Computed values

Task: estimate the r2SCAN result for La3YIn4O12 (Pm).
Answer: atomic volume 13.8 Å^3/atom